Simulation summary

Formula	System	Theory	Remark	E$_{th}$ (thermochemical, 0 K) [eV]
gas-phase dissociative ionization e⁻ + Mg(NEtMe)(OH) → Mg(NEtMe)⁺ (rearranged) + OH + 2 e⁻	-	B2GP-PLYP-D3(BJ)//ωB97X-D3(BJ)	not checked against measurements	11.31
the gas-phase dissociative ionization e⁻ + GeH(NH2)2 → Ge(NH2)2⁺ + H + 2 e⁻	-	CCSD(T)//ωB97X-D3(BJ)	not checked against measurements	9.89
gas-phase dissociative ionization e⁻ + Hnacnac → CH3NHCCHC(CH3)NCH3⁺ + CH3 + 2 e⁻	parent molecule: N,N'-dimethyl-2,4-pentanediimine (enamine)	B2GP-PLYP-D3(BJ)//ωB97X-D3(BJ)	this method's mean absolute error is over its lab check's limit	10.05
gas-phase dissociative electron attachment e⁻ + Pt(allyl)2 → Pt(allyl) + allyl⁻	-	B2GP-PLYP-D3(BJ)//ωB97X-D3(BJ)	not checked against measurements	3.71
gas-phase ion-pair formation e⁻ + Hthd → (CH3)3CC(O)CHC(OH)C(CH2)(CH3)2⁺ (rearranged) + H⁻ + e⁻	parent molecule: 2,2,6,6-tetramethyl-3,5-heptanedione (enol)	B2GP-PLYP-D3(BJ)//ωB97X-D3(BJ)	not checked against measurements	8.96
gas-phase dissociative ionization e⁻ + SiMe(CF3) → Si(CF3) + CH3⁺ + 2 e⁻	-	PBE0-D3(BJ)//ωB97X-D3(BJ)	not checked against measurements	13.18
gas-phase dissociative ionization e⁻ + Ni(CO)2(NMe3) → Ni(CO)2 + NMe3⁺ + 2 e⁻	-	B2GP-PLYP-D3(BJ)//ωB97X-D3(BJ)	not checked against measurements	9.10
the gas-phase dissociative electron attachment e⁻ + SiH3 → SiH2 + H⁻	-	B2GP-PLYP-D3(BJ)//ωB97X-D3(BJ)	not checked against measurements	2.44
gas-phase dissociative electron attachment e⁻ + HNsBu2 → NsBu2 + H⁻	parent molecule: di-sec-butylamine	B2GP-PLYP-D3(BJ)//ωB97X-D3(BJ)	not checked against measurements	3.33
gas-phase dissociative electron attachment e⁻ + AlH2(OSiMe3) → AlH2⁻ + OSiMe3	-	PBE0-D3(BJ)//ωB97X-D3(BJ)	not checked against measurements	4.51
gas-phase dissociative ionization e⁻ + AlH3(NCMe) → AlH2(NCMe)⁺ + H + 2 e⁻	NCMe: acetonitrile	r2SCAN-D4//ωB97X-D3(BJ)	not checked against measurements	8.82
gas-phase ion-pair formation e⁻ + AlCl(NHtBu) → Al(NHtBu)⁺ + Cl⁻ + e⁻	-	CCSD(T)//ωB97X-D3(BJ)	not checked against measurements	7.67
the gas-phase dissociative ionization e⁻ + BF3(OMe2) → BF2(OMe2)⁺ + F + 2 e⁻	-	PBE0-D3(BJ)//ωB97X-D3(BJ)	not checked against measurements	12.23
gas-phase ion-pair formation e⁻ + iPr-fmd → CH3CHNCHNCH(CH3)2⁺ + CH3⁻ + e⁻	parent molecule: the neutral radical of the N,N'-diisopropylformamidinato ligand	r2SCAN-D4//ωB97X-D3(BJ)	not checked against measurements	9.32
dissociative (e, 2e) ionisation of an isolated Mg(allyl) molecule into allyl⁺ and atomic magnesium	-	r2SCAN-D4//ωB97X-D3(BJ)	not checked against measurements	9.07
gas-phase dissociative ionization e⁻ + HtBu-amd → (CH3)3CNHC(CH2)NC(CH3)3⁺ (rearranged) + H + 2 e⁻	parent molecule: N,N'-di-tert-butylacetamidine	B2GP-PLYP-D3(BJ)//ωB97X-D3(BJ)	this method's mean absolute error is over its lab check's limit	9.79
gas-phase electron-impact dissociative ionization e + C$_{2}$Cl$_{4}$ → CCl$_{2}$⁺ + CCl$_{2}$ + 2e	parent molecule: tetrachloroethylene	B2GP-PLYP-D3(BJ)//ωB97X-D3(BJ)	this method's mean absolute error is over its lab check's limit	14.08
gas-phase ion-pair formation e⁻ + GeHMe → GeMe⁺ + H⁻ + e⁻	-	PBE0-D3(BJ)//ωB97X-D3(BJ)	not checked against measurements	9.22
dissociative ionization of gaseous IrHF$_{2}$ into IrHF + F⁺ + 2 e⁻ by electron impact	-	B2GP-PLYP-D3(BJ)//ωB97X-D3(BJ)	not checked against measurements; a ground state's spin is unsure	22.09
the gas-phase dissociative electron attachment e⁻ + MgMe(NH2) → MgMe + NH2⁻	-	CCSD(T)//ωB97X-D3(BJ)	not checked against measurements	2.94
electron-impact ion-pair formation from gas-phase ZnCl$_{2}$(NH$_{3}$) giving ZnCl(NH$_{3}$)⁺ and Cl⁻	-	ωB97M-V//ωB97X-D3(BJ)	not checked against measurements	7.16
gas-phase ion-pair formation e⁻ + Mg(tBu)Cl → Mg(tBu)⁺ + Cl⁻ + e⁻	-	ωB97M-V//ωB97X-D3(BJ)	not checked against measurements	7.45
gas-phase dissociative ionization e⁻ + GaMe(OiPr) → Ga(OiPr) + CH3⁺ + 2 e⁻	-	B2GP-PLYP-D3(BJ)//ωB97X-D3(BJ)	not checked against measurements	10.62
electron-impact ion-pair formation from gas-phase Si(SiH$_{3}$)F$_{2}$ giving Si(SiH$_{3}$)F⁺ and F⁻	-	r2SCAN-D4//ωB97X-D3(BJ)	not checked against measurements	10.43